DFT results

ordered Cs0.5Li0.5Cl (P4/nmm, #129), (100) surface, 12.1 Å film
functional: HSE06
electron affinity: 1.07 eV